DFT results

amorphous ZnSnO3, reaction Sn-O + NH3 → Sn-NH2 + H-O of one molecule with one Sn-O bond, mean over 3 typical bonds by r²SCAN+rVV10 (remark: barely checked against measurements; a learned potential made the glass; probably about 0.2 eV too low, to judge by coupled cluster on molecules; the search is unsure in glasses with a metal; at some sites the attacked bond doesn't fully break; a higher saddle may lie on the way; at some sites the energy may include a settling of the glass; at some sites it includes a lasting rearrangement of the glass) -> transition-state energy (relative to the free gas and the empty glass) 2.31 eV